Calculated properties

crystal, space group, case, observed, functional, remark, result
oldhamite (calcium monosulfide), -, external pressure of 1 GPa, "CaS (NaCl structure, Fm-3m) at ambient pressure: band gap 4.43 eV (2 K, indirect, X-Gamma)", WC, -, computed band gap 2.60 eV
Mo₂S₃Se, -, "isolated sheet, -1.2% in-plane biaxial strain", -, LDA, doubtful, electron affinity 4.54 eV
Si₂GeO₆, "C222, No. 21", uniaxial strain ε = +0.8% along [100], -, HSE06@PBE, -, computed smallest direct gap 6.633 eV
PtFe₅, "P-3m1, No. 164", lattice fixed to that of PtCu₅, -, PBE, -, net moment 0.69 μB/atom